PBEsol gives the band of the N-C stretch of CH2 bonded to C and N (mixed with the N-C stretch of CH3 bonded to N; 2 modes per cell) at the reacting site after the step N-H* + Hf(NEtMe)4 → N-Hf(NEtMe)3* + HNEtMe on α-cristobalite SiO2(101) slab bearing 4.9 NH2 per square nanometer of surface (1.6 nm² cell) (remark: not checked against measurements; one of several forms of this termination; the product may have lower forms) an integrated IR absorption intensity per cell, polarised along the surface normal of 28 km/mol.